DFT results

Ta in place of one Ni atom 4.0 Å below the ferromagnetic Ni(111) surface
functional: rev-vdW-DF2
height of Ta above the clean surface's top atoms: -3.95 Å
displacement of Ta from the lattice site: 0.06 Å
distance from Ta to the nearest Ni: 2.49 Å
Bader charge of Ta: 1.22 e
change in the slab's magnetic moment: -4.6 μB
largest displacement of a host atom: 0.12 Å